Relaxed structures from a DFT study of the reaction N-H* + AlH3(NEtMe2) → N-AlH2(NEtMe2)* + H2 (first ligand exchange) on β-Si3N4(0001) with 6.0 NH2 and 6.0 NH per nm²

They can include metastable forms, forms that only their symmetry keeps from distorting, and reference structures, such as a clean host or a free molecule. Many lattices were held, and may come from another functional. Learned potentials proposed many of the starting structures, and made any amorphous part.

A slab (1 Al, 4 C, 59 H, 70 N and 45 Si atoms), relaxed in r2SCAN+rVV10 with the first 60 atoms held:
179
Lattice="13.1581 0 0 -6.5791 11.3953 0 0 0 27.5" pbc="T T F"
H 10.907 0.976 6
H 6.859 1.361 6
H 1.971 1.461 6
H 4.328 4.775 6
H 0.28 5.159 6
H 8.55 5.26 6
H -2.251 8.573 6
H 6.859 8.958 6
H 1.971 9.058 6
H 4.546 1.866 6.36
H -0.657 2.727 6.36
H 9.268 3.005 6.359
H -2.033 5.664 6.36
H 5.922 6.525 6.36
H 2.69 6.803 6.359
H 4.546 9.463 6.36
H -0.657 10.323 6.36
H -3.89 10.602 6.359
N 8.772 0 7.197
Si 10.487 0.212 7.197
Si 7.731 1.378 7.197
Si 1.52 2.207 7.197
N -0.203 2.392 7.197
N 4.609 2.426 7.197
N 8.752 2.779 7.197
N 2.193 3.798 7.197
Si 3.908 4.011 7.197
Si 1.152 5.177 7.197
Si 8.099 6.006 7.197
N -1.97 6.225 7.197
N 6.376 6.19 7.197
N 2.173 6.577 7.197
N -4.386 7.597 7.197
Si -2.672 7.809 7.197
Si 7.731 8.975 7.197
Si 1.52 9.804 7.197
N -0.203 9.989 7.197
N 4.609 10.023 7.197
N -4.406 10.375 7.197
N 4.386 0 8.649
N 10.985 1.02 8.649
N 1.97 1.372 8.649
N 6.782 1.406 8.649
Si 5.059 1.591 8.649
Si -1.152 2.42 8.649
Si 9.251 3.586 8.649
N -2.193 3.798 8.649
N 4.406 4.818 8.649
N 0.203 5.205 8.649
N 8.549 5.171 8.649
Si -1.52 5.39 8.649
Si 5.427 6.218 8.649
Si 2.672 7.384 8.649
N 4.386 7.597 8.649
N -2.173 8.617 8.649
N 1.97 8.969 8.649
N 6.782 9.003 8.649
Si 5.059 9.188 8.649
Si -1.152 10.017 8.649
Si -3.908 11.183 8.649
Si 10.492 0.2 10.096
Si 7.735 1.383 10.101
Si 1.507 2.208 10.102
N -0.218 2.393 10.093
N 4.617 2.412 10.097
N 8.759 2.788 10.098
N 2.194 3.798 10.13
Si 3.914 3.998 10.102
Si 1.162 5.19 10.1
Si 8.086 6.011 10.099
N -1.961 6.214 10.094
N 6.36 6.19 10.096
N 2.184 6.59 10.096
N -4.386 7.599 10.126
Si -2.666 7.799 10.1
Si 7.738 8.988 10.102
Si 1.505 9.804 10.1
N -0.22 9.989 10.094
N 4.623 10.013 10.099
N -4.401 10.391 10.096
N 2.194 11.394 10.118
N 10.984 1.012 11.548
Si -1.164 2.414 11.55
Si 9.246 3.607 11.548
N 1.954 8.976 11.55
N 1.949 1.375 11.557
N 6.791 1.396 11.551
Si 5.075 1.584 11.559
N -2.193 3.804 11.646
N 4.409 4.803 11.556
N 0.218 5.215 11.553
N 8.542 5.185 11.553
Si -1.499 5.389 11.551
Si 5.412 6.209 11.556
Si 2.666 7.406 11.558
N -2.169 8.6 11.553
N 6.798 9.008 11.557
Si 5.081 9.19 11.565
Si -1.162 10.006 11.558
Si -3.916 11.196 11.56
N 4.387 7.603 11.655
N -2.197 11.394 11.653
N -0.161 2.435 12.939
N 4.575 2.456 12.943
N 8.716 2.741 12.922
N 6.417 6.207 12.939
N -2.009 6.255 12.935
N 2.164 6.533 12.937
N -0.158 10 12.939
N -4.419 10.324 12.942
Si 10.455 0.217 12.994
Si 7.714 1.36 13.02
Si 1.538 2.208 13.019
Si 3.899 4.027 13.021
Si 1.15 5.165 13.016
Si 8.11 6.016 13.008
Si -2.678 7.828 13.017
Si 7.72 8.956 13.026
Si 1.539 9.798 13.021
N 4.596 10.072 12.951
N 8.766 0.003 13.134
N 2.194 3.798 13.177
N -4.378 7.593 13.168
H 4.167 1.824 13.633
H -0.463 3.167 13.587
H -2.357 5.613 13.642
H 2.904 6.516 13.639
H 6.086 6.9 13.615
H -3.674 10.302 13.638
H -0.5 10.662 13.636
H 4.225 9.441 13.663
H 9.041 3.179 13.775
H 11.97 1.32 14.316
N 2.082 1.378 14.433
N 4.323 4.934 14.429
N 0.141 5.081 14.42
N -2.245 8.718 14.428
N 6.74 8.83 14.439
N 2.116 9.01 14.428
N 10.993 1.047 14.466
N 6.772 1.288 14.454
N 8.609 5.171 14.454
H 1.726 0.442 14.58
H 10.496 1.932 14.556
H 5.294 5.172 14.569
H -0.485 5.856 14.588
H -1.268 8.923 14.589
H 6.087 2.003 14.651
H 1.791 8.084 14.663
H 6.172 9.616 14.74
H 7.97 4.462 14.792
H 8.819 5.804 15.217
H 7.259 8.483 15.237
H 2.243 9.615 15.236
H 7.263 0.965 15.279
H 1.992 1.925 15.28
H 3.88 4.63 15.285
H 0.617 4.803 15.269
H -2.723 8.456 15.279
H 5.681 10.765 16.127
H 2.834 11.04 16.247
Al 10.917 0.236 16.397
H 4.004 8.702 16.47
H 11.031 1.692 17.099
C 3.935 8.399 17.516
H 4.287 7.366 17.589
H 2.883 8.411 17.81
H 5.83 9.245 18.03
C 4.801 9.273 18.402
N 4.421 10.703 18.446
H 2.347 10.378 18.564
H 6.404 11.352 18.64
H 9.475 0.565 19.117
C 3.132 10.895 19.114
C 12.041 0.028 19.189
H 11.765 1.079 19.269
H 4.813 8.883 19.435
H 3.162 10.527 20.151
H 5.595 10.995 20.194

A slab (1 Al, 4 C, 59 H, 70 N and 45 Si atoms), relaxed in r2SCAN+rVV10 with the first 60 atoms held:
179
Lattice="13.1581 0 0 -6.5791 11.3953 0 0 0 27.5" pbc="T T F"
H 10.907 0.976 6
H 6.859 1.361 6
H 1.971 1.461 6
H 4.328 4.775 6
H 0.28 5.159 6
H 8.55 5.26 6
H -2.251 8.573 6
H 6.859 8.958 6
H 1.971 9.058 6
H 4.546 1.866 6.36
H -0.657 2.727 6.36
H 9.268 3.005 6.359
H -2.033 5.664 6.36
H 5.922 6.525 6.36
H 2.69 6.803 6.359
H 4.546 9.463 6.36
H -0.657 10.323 6.36
H -3.89 10.602 6.359
N 8.772 0 7.197
Si 10.487 0.212 7.197
Si 7.731 1.378 7.197
Si 1.52 2.207 7.197
N -0.203 2.392 7.197
N 4.609 2.426 7.197
N 8.752 2.779 7.197
N 2.193 3.798 7.197
Si 3.908 4.011 7.197
Si 1.152 5.177 7.197
Si 8.099 6.006 7.197
N -1.97 6.225 7.197
N 6.376 6.19 7.197
N 2.173 6.577 7.197
N -4.386 7.597 7.197
Si -2.672 7.809 7.197
Si 7.731 8.975 7.197
Si 1.52 9.804 7.197
N -0.203 9.989 7.197
N 4.609 10.023 7.197
N -4.406 10.375 7.197
N 4.386 0 8.649
N 10.985 1.02 8.649
N 1.97 1.372 8.649
N 6.782 1.406 8.649
Si 5.059 1.591 8.649
Si -1.152 2.42 8.649
Si 9.251 3.586 8.649
N -2.193 3.798 8.649
N 4.406 4.818 8.649
N 0.203 5.205 8.649
N 8.549 5.171 8.649
Si -1.52 5.39 8.649
Si 5.427 6.218 8.649
Si 2.672 7.384 8.649
N 4.386 7.597 8.649
N -2.173 8.617 8.649
N 1.97 8.969 8.649
N 6.782 9.003 8.649
Si 5.059 9.188 8.649
Si -1.152 10.017 8.649
Si -3.908 11.183 8.649
N 8.773 0.001 10.129
Si 10.495 0.202 10.107
Si 7.739 1.389 10.102
Si 1.504 2.208 10.102
N -0.221 2.393 10.097
N 4.615 2.412 10.095
N 8.761 2.792 10.096
N 2.191 3.798 10.133
Si 3.913 3.997 10.101
Si 1.159 5.189 10.101
Si 8.086 6.006 10.101
N -1.96 6.211 10.096
N 6.362 6.187 10.091
N 2.181 6.588 10.091
N -4.385 7.596 10.129
Si -2.665 7.798 10.101
Si 7.739 8.988 10.101
Si 1.505 9.806 10.101
N -0.22 9.991 10.094
N 4.619 10.013 10.091
N -4.399 10.391 10.095
Si 5.413 6.206 11.546
Si 2.672 7.404 11.547
Si 5.076 9.182 11.549
N 4.384 0.001 11.647
N 10.994 1 11.566
N 1.948 1.378 11.559
N 6.795 1.42 11.555
Si 5.077 1.587 11.556
Si -1.165 2.406 11.56
Si 9.245 3.6 11.558
N 4.412 4.798 11.553
N 0.218 5.224 11.562
N 8.529 5.174 11.558
Si -1.504 5.386 11.558
N 4.388 7.596 11.628
N -2.169 8.601 11.555
N 1.947 8.969 11.552
N 6.796 9.017 11.552
Si -1.164 10.007 11.556
Si -3.914 11.2 11.558
N -2.193 3.799 11.652
N -0.155 2.438 12.945
N 4.57 2.453 12.939
N 8.752 2.722 12.94
N -2.022 6.25 12.941
N 6.411 6.227 12.929
N 2.197 6.527 12.93
N -0.16 10.015 12.937
N 4.558 10.035 12.924
N -4.412 10.327 12.941
Si 10.48 0.216 13.038
Si 7.724 1.354 13.02
Si 1.541 2.216 13.02
Si 3.906 4.025 13.018
Si 1.163 5.174 13.013
Si 8.103 6.016 13.011
Si -2.688 7.826 13.015
Si 7.716 8.965 13.02
Si 1.536 9.802 13.017
N 2.2 3.803 13.186
N 8.767 7.6 13.174
N 2.192 11.389 13.159
H 4.168 1.819 13.63
H 9.504 2.671 13.626
H -0.481 3.139 13.61
H -2.469 5.62 13.609
H 2.959 6.48 13.608
H 6.077 6.919 13.602
H 4.176 9.401 13.626
H -3.654 10.277 13.624
H -0.492 10.701 13.618
N 6.742 1.274 14.437
H 11.938 1.271 14.382
N 2.1 1.382 14.428
N 4.348 4.931 14.423
N 0.183 5.153 14.443
N 8.632 5.188 14.431
N -2.246 8.727 14.423
N 6.727 8.867 14.428
N 2.087 8.982 14.433
N 10.961 0.992 14.495
H 8.327 4.228 14.538
H 5.328 5.15 14.543
H -0.485 5.912 14.514
H -1.266 8.947 14.546
H 1.793 0.429 14.57
H 6.096 2.03 14.614
H 1.799 8.02 14.556
H 6.053 9.589 14.644
H 10.89 3.347 14.871
H -2.066 4.062 14.954
H 7.264 1.012 15.267
H 2.074 1.924 15.281
H 3.93 4.601 15.284
H 0.736 5.081 15.289
H 8.511 5.715 15.286
H -2.665 8.391 15.28
H 7.207 8.559 15.262
H 1.978 9.519 15.286
Al 10.553 0.198 16.087
H -0.755 2.64 16.161
H 8.99 0.135 16.465
H 4.838 10.301 16.515
H 0.079 1.208 16.805
H 10.184 3.136 16.825
C -0.594 2.032 17.05
N 11.275 1.48 17.526
C 10.327 2.591 17.758
H -0.139 2.651 17.835
H 9.368 2.192 18.081
H 10.724 3.273 18.52
H 12.322 0.014 18.567
H 3.346 10.706 18.687
C 11.543 0.745 18.797
C 10.342 0.036 19.387
H 11.959 1.469 19.514
H 9.551 0.728 19.684
H 4.083 10.893 20.282

A slab (1 Al, 4 C, 59 H, 70 N and 45 Si atoms), relaxed in r2SCAN+rVV10 with the first 60 atoms held:
179
Lattice="13.1581 0 0 -6.5791 11.3953 0 0 0 27.5" pbc="T T F"
H 10.907 0.976 6
H 6.859 1.361 6
H 1.971 1.461 6
H 4.328 4.775 6
H 0.28 5.159 6
H 8.55 5.26 6
H -2.251 8.573 6
H 6.859 8.958 6
H 1.971 9.058 6
H 4.546 1.866 6.36
H -0.657 2.727 6.36
H 9.269 3.005 6.359
H -2.033 5.664 6.36
H 5.922 6.525 6.36
H 2.689 6.803 6.359
H 4.546 9.463 6.36
H -0.657 10.323 6.36
H -3.89 10.602 6.359
N 8.772 0 7.197
Si 10.487 0.212 7.197
Si 7.731 1.379 7.197
Si 1.52 2.207 7.197
N -0.203 2.392 7.197
N 4.609 2.426 7.197
N 8.752 2.779 7.197
N 2.193 3.798 7.197
Si 3.908 4.011 7.197
Si 1.152 5.177 7.197
Si 8.099 6.006 7.197
N -1.97 6.225 7.197
N 6.376 6.191 7.197
N 2.173 6.577 7.197
N -4.386 7.597 7.197
Si -2.672 7.809 7.197
Si 7.731 8.975 7.197
Si 1.52 9.804 7.197
N -0.203 9.989 7.197
N 4.609 10.023 7.197
N -4.406 10.375 7.197
N 4.386 0 8.649
N 10.985 1.02 8.649
N 1.97 1.372 8.649
N 6.783 1.406 8.649
Si 5.059 1.591 8.649
Si -1.152 2.42 8.649
Si 9.251 3.586 8.649
N -2.193 3.799 8.649
N 4.406 4.818 8.649
N 0.203 5.205 8.649
N 8.549 5.171 8.649
Si -1.52 5.389 8.649
Si 5.427 6.218 8.649
Si 2.672 7.384 8.649
N 4.386 7.597 8.649
N -2.173 8.617 8.649
N 1.97 8.969 8.649
N 6.782 9.003 8.649
Si 5.059 9.188 8.649
Si -1.152 10.017 8.649
Si -3.908 11.183 8.649
N 8.77 0.001 10.123
Si 10.489 0.206 10.102
Si 7.737 1.393 10.105
Si 1.504 2.207 10.102
N -0.22 2.39 10.095
N 4.618 2.409 10.096
N 8.76 2.794 10.093
N 2.192 3.797 10.13
Si 3.914 3.994 10.1
Si 1.159 5.187 10.101
Si 8.087 6.006 10.101
N -1.961 6.214 10.093
N 6.362 6.189 10.093
N 2.181 6.588 10.091
N -4.385 7.597 10.13
Si -2.665 7.798 10.102
Si 7.74 8.985 10.101
Si 1.508 9.808 10.094
N -0.218 9.984 10.097
N 4.615 10.011 10.099
N -4.398 10.389 10.095
Si 2.672 7.396 11.547
N 1.965 8.974 11.544
N 10.975 1.012 11.554
N 1.952 1.376 11.556
N 6.8 1.42 11.559
Si 5.084 1.586 11.56
Si -1.167 2.408 11.556
Si 9.249 3.602 11.554
N -2.191 3.802 11.644
N 4.411 4.798 11.552
N 0.215 5.221 11.554
N 8.534 5.177 11.554
Si -1.505 5.388 11.555
Si 5.418 6.2 11.552
N 4.39 7.591 11.647
N -2.174 8.6 11.559
N 6.798 9.004 11.557
Si 5.078 9.18 11.552
Si -1.163 9.999 11.558
Si -3.909 11.201 11.555
N -2.189 11.392 11.655
N -0.161 2.418 12.938
N 4.553 2.45 12.936
N 8.753 2.731 12.929
N 6.425 6.211 12.934
N -2.013 6.255 12.939
N 2.184 6.516 12.929
N -0.151 9.979 12.941
N 4.573 10.063 12.923
N -4.409 10.327 12.939
Si 10.479 0.238 13.029
Si 7.724 1.375 13.042
Si 1.533 2.21 13.018
Si 3.893 4.023 13.014
Si 1.14 5.16 13.016
Si 8.12 5.999 13.021
Si -2.68 7.825 13.026
Si 7.732 8.959 13.015
Si 1.544 9.826 12.989
N 8.773 0.001 13.158
N 2.189 3.8 13.177
N 8.77 7.592 13.182
H 4.117 1.82 13.611
H 9.478 2.718 13.647
H -0.504 3.089 13.627
H -2.423 5.618 13.624
H 2.951 6.434 13.599
H 6.046 6.837 13.641
H -3.648 10.275 13.619
H -0.531 10.564 13.681
H 4.733 9.552 13.781
N 2.106 1.384 14.424
N 4.332 4.934 14.418
N 0.146 5.106 14.426
N 8.671 5.171 14.43
H 1.514 7.994 14.381
N -2.27 8.728 14.439
N 10.917 1.094 14.452
N 6.819 1.416 14.483
H 5.999 1.999 14.543
H 2.945 8.717 14.492
N 1.946 8.917 14.46
N 6.748 8.942 14.453
H 1.812 0.426 14.557
H 11.893 1.325 14.581
H 8.348 4.227 14.596
H 5.319 5.077 14.581
H -0.526 5.851 14.551
H -1.308 8.939 14.669
H 6.392 9.838 14.767
H 6.801 0.619 15.111
H 7.206 8.484 15.232
H 10.507 0.685 15.288
H 2.036 1.917 15.282
H 3.866 4.635 15.266
H 0.652 4.928 15.285
H 8.681 5.718 15.28
H -2.784 8.464 15.269
H 0.162 10.371 15.893
H 3.005 10.54 16.309
Al 1.594 9.738 16.353
H 8.745 1.341 16.655
H 1.582 8.296 17.089
H 6.491 0.771 17.561
H 8.054 2.653 17.606
C 8.451 1.636 17.662
C 7.369 0.729 18.213
H -0.853 10.093 18.179
H 9.339 1.661 18.298
N 1.15 10.69 18.325
H 3.189 10.936 18.772
C -0.014 9.978 18.867
H 0.223 8.917 18.956
H 7.054 1.081 19.21
C 2.299 10.49 19.214
H 2.472 9.418 19.321
H -0.296 10.379 19.852
H 2.117 10.93 20.207

A slab (1 Al, 4 C, 59 H, 70 N and 45 Si atoms), relaxed in r2SCAN+rVV10 with the first 60 atoms held:
179
Lattice="13.1581 0 0 -6.5791 11.3953 0 0 0 27.5" pbc="T T F"
H 10.907 0.976 6
H 6.859 1.361 6
H 1.971 1.461 6
H 4.328 4.775 6
H 0.28 5.159 6
H 8.55 5.26 6
H -2.251 8.573 6
H 6.859 8.958 6
H 1.971 9.058 6
H 4.546 1.866 6.36
H -0.657 2.727 6.36
H 9.269 3.005 6.359
H -2.033 5.664 6.36
H 5.922 6.525 6.36
H 2.689 6.803 6.359
H 4.546 9.463 6.36
H -0.657 10.323 6.36
H -3.89 10.602 6.359
N 8.772 0 7.197
Si 10.487 0.212 7.197
Si 7.731 1.379 7.197
Si 1.52 2.207 7.197
N -0.203 2.392 7.197
N 4.609 2.426 7.197
N 8.752 2.779 7.197
N 2.193 3.798 7.197
Si 3.908 4.011 7.197
Si 1.152 5.177 7.197
Si 8.099 6.006 7.197
N -1.97 6.225 7.197
N 6.376 6.191 7.197
N 2.173 6.577 7.197
N -4.386 7.597 7.197
Si -2.672 7.809 7.197
Si 7.731 8.975 7.197
Si 1.52 9.804 7.197
N -0.203 9.989 7.197
N 4.609 10.023 7.197
N -4.406 10.375 7.197
N 4.386 0 8.649
N 10.985 1.02 8.649
N 1.97 1.372 8.649
N 6.783 1.406 8.649
Si 5.059 1.591 8.649
Si -1.152 2.42 8.649
Si 9.251 3.586 8.649
N -2.193 3.799 8.649
N 4.406 4.818 8.649
N 0.203 5.205 8.649
N 8.549 5.171 8.649
Si -1.52 5.389 8.649
Si 5.427 6.218 8.649
Si 2.672 7.384 8.649
N 4.386 7.597 8.649
N -2.173 8.617 8.649
N 1.97 8.969 8.649
N 6.782 9.003 8.649
Si 5.059 9.188 8.649
Si -1.152 10.017 8.649
Si -3.908 11.183 8.649
N 8.773 -0.001 10.13
Si 10.494 0.2 10.102
Si 7.741 1.391 10.1
Si 1.506 2.211 10.1
N -0.219 2.39 10.095
N 4.618 2.415 10.093
N 8.762 2.793 10.096
N 2.193 3.8 10.126
Si 3.913 4 10.1
Si 1.158 5.189 10.103
Si 8.084 6.006 10.101
N -1.958 6.214 10.097
N 6.359 6.19 10.094
N 2.179 6.591 10.094
N -4.385 7.595 10.121
Si -2.667 7.797 10.095
Si 7.735 8.981 10.102
Si 1.508 9.805 10.101
N -0.218 9.99 10.092
N 4.619 10.009 10.096
N -4.399 10.386 10.098
N -2.176 8.61 11.546
Si -1.163 10.011 11.549
Si -3.911 11.203 11.55
N 4.388 0.006 11.647
N 10.989 1.002 11.557
N 1.963 1.386 11.555
N 6.798 1.417 11.553
Si 5.081 1.591 11.552
Si -1.167 2.409 11.555
Si 9.244 3.607 11.559
N 4.411 4.801 11.554
N 0.218 5.211 11.557
N 8.53 5.177 11.553
Si -1.5 5.389 11.561
Si 5.416 6.208 11.556
Si 2.664 7.398 11.557
N 4.382 7.596 11.649
N 1.95 8.972 11.556
N 6.793 8.996 11.552
Si 5.076 9.181 11.558
N -2.193 3.802 11.652
N -0.162 2.41 12.938
N 4.57 2.457 12.936
N 8.744 2.733 12.939
N 6.419 6.21 12.937
N -1.988 6.272 12.942
N 2.166 6.524 12.938
N -0.16 10.026 12.937
N 4.571 10.05 12.941
N -4.434 10.334 12.923
Si 10.477 0.226 13.021
Si 7.728 1.365 13.016
Si 1.532 2.218 13.009
Si 3.901 4.03 13.018
Si 1.14 5.16 13.027
Si 8.113 6.003 13.022
Si -2.703 7.812 12.989
Si 7.713 8.959 13.025
Si 1.539 9.804 13.018
N 8.766 7.6 13.142
N 2.2 3.797 13.172
N 2.193 11.393 13.177
H 4.215 1.815 13.641
H 9.489 2.709 13.636
H -0.489 3.106 13.613
H 2.919 6.49 13.627
H 6.078 6.873 13.633
H 4.164 9.418 13.632
H -0.468 10.744 13.597
H -2.343 5.656 13.675
H -4.092 10.756 13.777
N 10.904 1.133 14.428
N 6.721 1.283 14.421
N 4.335 4.925 14.427
N 0.167 5.038 14.438
N 8.673 5.204 14.431
H -1.151 8.815 14.353
N 2.084 8.969 14.428
N 2.032 1.373 14.454
H 1.763 8.017 14.549
N -2.149 8.615 14.47
N 6.768 8.889 14.457
H 11.876 1.373 14.56
H 6.095 2.059 14.589
H 8.36 4.27 14.647
H 5.31 5.134 14.586
H -2.575 9.537 14.555
H 6.083 9.61 14.636
H -0.522 5.73 14.711
H 1.405 0.645 14.778
H 2.217 2.005 15.224
H 8.798 5.786 15.25
H 10.475 0.812 15.286
H 7.203 1.012 15.268
H 0.654 4.69 15.253
H 3.859 4.663 15.28
H 7.291 8.625 15.285
H 1.977 9.496 15.286
H -1.856 6.315 15.875
Al -2.389 7.759 16.367
H -3.996 8.018 16.44
H -1.414 8.862 17.037
H 9.563 5.125 17.463
H -1.359 5.117 17.835
H 0.12 7.135 17.755
H 8.53 6.427 18.086
C 9.42 5.83 18.285
N -2.566 6.708 18.367
C -1.386 5.858 18.639
C -0.062 6.595 18.686
H 0.742 5.869 18.831
H 9.283 5.265 19.22
H -3.684 8.265 19.194
C -2.775 7.705 19.42
H -1.941 8.406 19.436
H -0.011 7.311 19.509
H -1.554 5.317 19.586
H -2.88 7.229 20.407

A slab (1 Al, 4 C, 59 H, 70 N and 45 Si atoms), relaxed in r2SCAN+rVV10 with the first 60 atoms held:
179
Lattice="13.1581 0 0 -6.5791 11.3953 0 0 0 27.5" pbc="T T F"
H 10.907 0.976 6
H 6.859 1.361 6
H 1.971 1.461 6
H 4.328 4.775 6
H 0.28 5.159 6
H 8.55 5.26 6
H -2.251 8.573 6
H 6.859 8.958 6
H 1.971 9.058 6
H 4.546 1.866 6.36
H -0.657 2.727 6.36
H 9.269 3.005 6.359
H -2.033 5.664 6.36
H 5.922 6.525 6.36
H 2.689 6.803 6.359
H 4.546 9.463 6.36
H -0.657 10.323 6.36
H -3.89 10.602 6.359
N 8.772 0 7.197
Si 10.487 0.212 7.197
Si 7.731 1.379 7.197
Si 1.52 2.207 7.197
N -0.203 2.392 7.197
N 4.609 2.426 7.197
N 8.752 2.779 7.197
N 2.193 3.798 7.197
Si 3.908 4.011 7.197
Si 1.152 5.177 7.197
Si 8.099 6.006 7.197
N -1.97 6.225 7.197
N 6.376 6.191 7.197
N 2.173 6.577 7.197
N -4.386 7.597 7.197
Si -2.672 7.809 7.197
Si 7.731 8.975 7.197
Si 1.52 9.804 7.197
N -0.203 9.989 7.197
N 4.609 10.023 7.197
N -4.406 10.375 7.197
N 4.386 0 8.649
N 10.985 1.02 8.649
N 1.97 1.372 8.649
N 6.783 1.406 8.649
Si 5.059 1.591 8.649
Si -1.152 2.42 8.649
Si 9.251 3.586 8.649
N -2.193 3.799 8.649
N 4.406 4.818 8.649
N 0.203 5.205 8.649
N 8.549 5.171 8.649
Si -1.52 5.389 8.649
Si 5.427 6.218 8.649
Si 2.672 7.384 8.649
N 4.386 7.597 8.649
N -2.173 8.617 8.649
N 1.97 8.969 8.649
N 6.782 9.003 8.649
Si 5.059 9.188 8.649
Si -1.152 10.017 8.649
Si -3.908 11.183 8.649
N 8.771 0 10.118
Si 10.489 0.206 10.1
Si 7.739 1.391 10.1
Si 1.505 2.207 10.102
N -0.219 2.392 10.095
N 4.617 2.411 10.096
N 8.76 2.793 10.094
N 2.192 3.798 10.129
Si 3.913 3.996 10.1
Si 1.158 5.187 10.101
Si 8.088 6.006 10.1
N -1.96 6.212 10.094
N 6.362 6.188 10.093
N 2.182 6.589 10.092
N -4.384 7.596 10.127
Si -2.664 7.797 10.103
Si 7.741 8.985 10.1
Si 1.507 9.807 10.094
N -0.219 9.984 10.098
N 4.615 10.011 10.099
N -4.399 10.39 10.095
N 10.976 1.015 11.55
Si 2.673 7.397 11.55
N 1.966 8.974 11.545
Si 5.08 9.18 11.55
N 1.955 1.378 11.556
N 6.797 1.418 11.552
Si 5.081 1.586 11.559
Si -1.165 2.409 11.557
Si 9.247 3.601 11.557
N -2.192 3.802 11.65
N 4.409 4.799 11.554
N 0.216 5.22 11.556
N 8.532 5.175 11.554
Si -1.504 5.389 11.557
Si 5.418 6.2 11.552
N 4.391 7.592 11.647
N -2.174 8.6 11.558
N 6.799 9.002 11.555
Si -1.162 10 11.562
Si -3.908 11.201 11.555
N -2.189 11.393 11.653
N -0.16 2.411 12.941
N 4.578 2.456 12.941
N 8.745 2.733 12.939
N 6.423 6.21 12.935
N -2.011 6.257 12.939
N 2.183 6.522 12.937
N -0.153 9.983 12.946
N 4.589 10.069 12.923
N -4.409 10.331 12.939
Si 10.483 0.236 13.021
Si 7.722 1.365 13.018
Si 1.537 2.209 13.02
Si 3.899 4.02 13.017
Si 1.143 5.161 13.018
Si 8.12 6.002 13.018
Si -2.679 7.828 13.028
Si 7.736 8.96 13.01
Si 1.539 9.831 12.987
N 8.78 0.004 13.127
N 2.194 3.8 13.176
N 8.768 7.592 13.173
H 4.181 1.824 13.637
H 9.493 2.691 13.632
H -0.504 3.08 13.632
H -2.419 5.622 13.627
H 2.957 6.434 13.6
H 6.042 6.833 13.643
H -3.643 10.267 13.613
H -0.505 10.615 13.667
H 4.795 9.568 13.778
N 6.757 1.259 14.434
N 2.11 1.386 14.427
N 4.332 4.934 14.422
N 0.148 5.104 14.428
N 8.678 5.179 14.427
H 1.611 8.003 14.384
N -2.293 8.733 14.439
N 10.89 1.092 14.452
H 2.975 8.843 14.529
N 1.964 8.96 14.473
N 6.754 8.953 14.455
H 1.832 0.424 14.558
H 11.854 1.325 14.641
H 8.374 4.227 14.582
H 5.317 5.084 14.591
H -0.517 5.857 14.551
H 6.106 1.996 14.659
H -1.342 8.959 14.707
H 6.447 9.863 14.779
H 7.239 0.89 15.245
H 7.206 8.473 15.224
H 10.384 0.78 15.275
H 2.047 1.918 15.285
H 3.854 4.651 15.268
H 0.658 4.932 15.285
H 8.681 5.72 15.28
H -2.829 8.475 15.257
H -0.149 9.618 16.058
H 2.282 11.025 16.265
Al 1.434 9.637 16.385
H 2.095 8.332 17.076
H -0.836 11.323 17.446
H 7.166 0.969 17.65
C 6.548 0.205 18.128
H -0.882 9.188 18.42
N 0.798 10.422 18.405
H 9.074 0.179 18.663
H 3.222 9.162 18.879
H 6.125 0.617 19.057
C -0.019 9.395 19.055
H 0.556 8.475 19.157
C 1.927 10.853 19.259
C 2.843 9.738 19.724
H -0.368 9.725 20.045
H 1.521 11.393 20.132
H 3.689 10.177 20.259
H 2.342 9.052 20.411
